We ran VASP (PBEsol, Makov-Payne) on four-coordinate vacancy with Nb and La neighbors in HfO2 (Δμ(O) = −4 eV) and found that its trap depth of the first electron is 1.74 eV, its lattice relaxation energy for the first electron is 1.11 eV and its U value of the defect is 0.303 eV.